{"compound": "monoclinic ordered GaSe₀.₂₅S₀.₇₅", "space_group": "Pm, No. 6", "system": "neutral gallium vacancy (VGa) (site 4 of 4), 32 atoms per supercell, pure elements as reference", "method": "PBE+D3(BJ)", "remark": "doubtful: it includes the strain energy of another functional's geometry", "formation enthalpy [eV]": 2.9}
{"compound": "orthorhombic IrCoCu₂Al₄", "space_group": "Cmm2, No. 35", "system": "neutral aluminum vacancy (VAl) (site 3 of 3), 32 atoms per supercell, pure elements as reference", "method": "GGA-PBE", "remark": "doubtful: it includes the strain energy of another functional's geometry", "formation enthalpy [eV]": 2.6}